{"formula": "Ca4LaSe5", "sg": "I4/mmm", "xc": "r2SCAN+rVV10", "C11 [GPa]": 106, "C12 [GPa]": 52.0, "C13 [GPa]": 18.9, "C33 [GPa]": 132, "C44 [GPa]": 27.4, "C66 [GPa]": 60.6}
{"formula": "C5H8N4O6", "sg": "P-1", "xc": "r2SCAN+rVV10", "C24 [GPa]": 14.4, "C25 [GPa]": 2.0, "C26 [GPa]": -6.5, "C34 [GPa]": 14.7, "C35 [GPa]": 9.7, "C36 [GPa]": 0.6}
{"formula": "LaMg4In2", "sg": "P42/mnm", "xc": "r2SCAN meta-GGA", "remark": "elastically unstable", "C11 [GPa]": 28.9, "C12 [GPa]": 72.4, "C13 [GPa]": 33.1, "C33 [GPa]": 89.7, "C44 [GPa]": 29.6, "C66 [GPa]": 24.1}
{"formula": "V2MoRh3", "sg": "P4/mmm", "xc": "r2SCAN meta-GGA", "C11 [GPa]": 483, "C12 [GPa]": 119, "C13 [GPa]": 191, "C33 [GPa]": 425, "C44 [GPa]": 139, "C66 [GPa]": 55.3}